First-principles data

DFT (r2SCAN) gives interstitial carbon at an asymmetric 64° grain boundary in hexagonal close-packed ruthenium, boundary planes (8 -9 1 12)/(3 2 -5 -18) (MLIP stability rank 9/106 (rank 1 most stable), solute coverage 0.8 atoms/nm²) a closest C-Ru approach of 1.97 angstrom, a net Bader charge of the C solute atom of -0.79 e and a V_Voronoi(C solute) of 10.4 Å³.